First-principles data

- trigonal RbMgScCl6 in #149: r2SCAN meta-GGA (remark: without LO-TO splitting) highest-frequency Γ mode without LO–TO splitting 347 cm-1
- ScAlN2 in P4/mmm, +0.8% biaxial strain in the (001) plane: r2SCAN meta-GGA (remark: without LO-TO splitting) highest-frequency Γ mode without LO–TO splitting 660 cm-1
- monoclinic Li2AlIrO4 in #10, +2% biaxial (100) strain at constant perpendicular cell length: r2SCAN meta-GGA (remark: without LO-TO splitting) highest-frequency Γ mode without LO–TO splitting 604 cm-1
- rhombohedral Pd2NiIn4 in #166, cell parameters taken from Pd2NiSn4: DFT (PBEsol) (remark: without LO-TO splitting) highest-frequency Γ mode without LO–TO splitting 220 cm-1